## CaYZn4 [Immm], (100) surface, 4.4 Å film
PBEsol results
computed band-gap energy: 0.00 eV